Calculated properties

| compound | case | method | remark | shortest d(Si–N) [Å] | bond-vector change averaged over bonds far from the dopants [Å] |
|---|---|---|---|---|---|
| free-standing (100) nanosheet of β-Ga$_{2}$O$_{3}$ (C2/m) containing 6 layers of cations | indexed on a 12.2 × 3.0 × 5.8 Å cell, 2×1 cell, bare, doped with 1 Si for Ga and 1 N for O per 35 Å² cell, dopants in the middle layers | r2SCAN+rVV10 | not checked against measurements | 1.72 | 0.01 |